DFT results

Within GGA-PBEsol, one Al adatom at the A step of Pd(111), the step with a square microfacet (remark: the same calculation in r2SCAN+rVV10 missed its lab check on metal adatoms; the adatom is metastable, as it's lower once it enters or rearranges the surface) is found to have an adatom adsorption energy at the lower step edge, referenced to the isolated atom (negative if bound) of -6.148 eV.
a single Sn adatom at an A step (with a square microfacet) of Ni(111) was studied in r²SCAN+rVV10 (remark: this method missed its lab check on metal adatoms), where its adatom adsorption energy at the lower step edge, referenced to the isolated atom (negative if bound) equals -5.185 eV.
Within GGA-PBEsol, an isolated Au atom adsorbed at the B-type ledge of Pt(111) (triangular microfacet geometry) (remark: the same calculation in r2SCAN+rVV10 missed its lab check on metal adatoms) is found to have an adatom adsorption energy at the lower step edge, referenced to the isolated atom (negative if bound) of -3.795 eV.
one Ag adatom at the A step of Au(111), the step with a square microfacet was studied in GGA-PBEsol (remark: the same calculation in r2SCAN+rVV10 missed its lab check on metal adatoms), where its adatom adsorption energy at the lower step edge, referenced to the isolated atom (negative if bound) equals -3.041 eV.
Within GGA-PBEsol, one Mg adatom at the A step of Al(111), the step with a square microfacet (remark: the same calculation in r2SCAN+rVV10 missed its lab check on metal adatoms) is found to have an adatom adsorption energy at the lower step edge, referenced to the isolated atom (negative if bound) of -1.843 eV.
Within RPBE, one Sb adatom at the A step of Hf(0001), the step with a square microfacet (remark: not checked against measurements; the slab's magnetism may be an artefact) is found to have an adatom adsorption energy at the lower step edge, referenced to the isolated atom (negative if bound) of -4.421 eV.
Within RPBE, a lone Pd adatom at a step of V(110) whose edge runs along a close-packed row (remark: the same calculation in r2SCAN+rVV10 missed its lab check on metal adatoms; the program warned about an electronic state) is found to have an adatom adsorption energy at the lower step edge, referenced to the isolated atom (negative if bound) of -4.458 eV.
one Bi adatom at the A step of Rh(111), the step with a square microfacet was studied in RPBE (remark: the same calculation in r2SCAN+rVV10 missed its lab check on metal adatoms), where its adatom adsorption energy at the lower step edge, referenced to the isolated atom (negative if bound) equals -4.390 eV.
Within r²SCAN+rVV10, a single Cu adatom at a B step (with a triangular microfacet) of Os(0001) (remark: this method missed its lab check on metal adatoms) is found to have an adatom adsorption energy at the lower step edge, referenced to the isolated atom (negative if bound) of -4.283 eV.
one Ni adatom at the A step of Ir(111), the step with a square microfacet was studied in r²SCAN+rVV10 (remark: this method missed its lab check on metal adatoms; functionals disagree on its spin), where its adatom adsorption energy at the lower step edge, referenced to the isolated atom (negative if bound) equals -5.232 eV.
Within r²SCAN+rVV10, an isolated Au atom adsorbed at the B-type ledge of Ti(0001) (triangular microfacet geometry) (remark: this method missed its lab check on metal adatoms) is found to have an adatom adsorption energy at the lower step edge, referenced to the isolated atom (negative if bound) of -4.905 eV.
a single In adatom at a B step (with a triangular microfacet) of Ag(111) was studied in r²SCAN+rVV10 (remark: this method missed its lab check on metal adatoms), where its adatom adsorption energy at the lower step edge, referenced to the isolated atom (negative if bound) equals -3.134 eV.
one Sb adatom at the A step of Zn(0001), the step with a square microfacet was studied in r²SCAN+rVV10 (remark: not checked against measurements), where its adatom adsorption energy at the lower step edge, referenced to the isolated atom (negative if bound) equals -3.434 eV.